Task: estimate the r²SCAN+U result for NiFe2Ti3(PO4)6 (P1).
Answer: Vzz(Ni) -1.05 ×10²¹ V/m², EFG asymmetry parameter η at the Ni site 0.85, Ni quadrupolar coupling constant CQ (absolute value) 4.09 MHz and highest ν_NQR(Ni) 2.28 MHz

Q: What does r2SCAN give for Zr3Zn (Pm-3n)?
A: The V/N is 20.6 A^3/atom.

Q: What does r2SCAN give for LaAuGa (Pnma)?
A: The unscreened plasma frequency is 3.21 eV, the RMS Fermi velocity is 3.28 ×10⁵ m/s, the electrical resistivity times electron MFP is 18.1 ×10⁻¹⁶ Ω m², the minimum plasma energy ħω_p is 3.03 eV, the ħω_p (max) is 3.32 eV and the ρλ product along the best axis is 17.5 ×10⁻¹⁶ Ω m².

Task: estimate the r²SCAN+U+rVV10 result for LiTlMnCl4 (P2_1/m).
Answer: VB1–VB2 splitting in the spin channel of the VBM 0.15 eV

Task: estimate the r²SCAN+rVV10 result for C32H28F6N8O4Zn (P-1).
Answer: calculated lowest direct bandgap 4.40 eV

Q: What does r²SCAN+rVV10 give for CsTlTcCl6 (P-31c)?
A: The energy above hull (E_hull) is 118 meV/atom, the cohesive energy Ec is 3.36 eV atom⁻¹, the mass per unit volume is 3.60 g cm⁻³ and the heat of formation with spin-orbit effects included is -1.376 eV atom⁻¹.

Task: estimate the r2SCAN result for HfNiPdAl (P6_3mc).
Answer: Vzz(Al) 3.90 ×10²¹ V/m², EFG asymmetry parameter η at the Al site 0.00, Al quadrupolar coupling constant CQ (absolute value) 13.8 MHz and highest ν_NQR(Al) 4.15 MHz

Q: What does r2SCAN give for Ca3Cu4Sn7 (C2/m)?
A: The density of electronic states at εF is 0.28 per eV per atom.